DFT results

With DFT (r2SCAN), we obtain for Ca2Ni3PtSi4 (P-4m2) a V/N of 15.4 Å^3/atom.
Calculations on Ra2OCl2 (Ibam) with r²SCAN+rVV10 yield a V/N of 30.8 Å^3/atom.
With r²SCAN+rVV10, we obtain for Rb4La3UTe8 (R-3m) a V/N of 40.1 Å^3/atom.
Calculations on MoRh2 (Cmcm) with DFT (r2SCAN) yield a V/N of 14.2 Å^3/atom.
With r²SCAN+rVV10, we obtain for La6Bi2As3Te (C2/m) a V/N of 32.3 Å^3/atom.
With DFT (r2SCAN), we obtain for Mg6Rh5Zn (Immm) a V/N of 15.0 Å^3/atom.
Calculations on Na3ThBr7 (Cm) with r²SCAN+rVV10 yield a V/N of 33.3 Å^3/atom.
With DFT (r2SCAN), we obtain for BaRuGa3 (Pm-3m) a V/N of 22.6 Å^3/atom.